Simulation summary

compound	symmetry	case	theory	result
cubic ordered Ba0.5Sr0.5	Fd-3m	-	HSE06	volume 62 Å³ per atom
rhombohedral ordered Mg0.25Hg0.75Se0.25Te0.75	R3m	+0.8% biaxial strain in the (0001) plane	PBEsol	lowest optical phonon at the zone centre (negative if imaginary) 16.61 cm⁻¹